DFT results

r²SCAN gives SnGeTa2O6 (#5) (remark: doubtful: the cell and its end members may not have kept one structure) an energy of mixing ΔE_mix (reference states: SnTaO3 and GeTaO3, both in space group C2) of -6.442 meV/atom.